Computed values

[LDA on r2SCAN+rVV10 geometries] substrate-free film of 8 cation planes cut parallel to (100) from a halite-type AlN crystal (Fm-3m), 2×2 slab model with a 32 Å² cross section, 2 H2O added to each of its two faces (remark: not checked against measurements): bulk energy of the source polymorph relative to wurtzite (P63mc) = 188.1 meV per cation